A B dopant on a Si site adjacent to O at an interstitial site in 4H-SiC in P6_3mc, #186 was studied in r²SCAN (remark: B_Si–O_i(+1) can rearrange into a lower defect; B_Si–O_i can rearrange into a lower defect), where its (1+/0) donor level above the valence band equals 0.28 eV.